compound	space group	method	result
Sc8SiTe4Se3	R-3m	r2SCAN	⟨q_Bader⟩(Sc) 1.56 e; ⟨q_Bader⟩(Si) -2.22 e; ⟨q_Bader⟩(Te) -1.36 e; ⟨q_Bader⟩(Se) -1.61 e
Fr₄CmO₄	C2/m	r2SCAN+rVV10	absolute local spin moment on curium including SOC 5.33 μB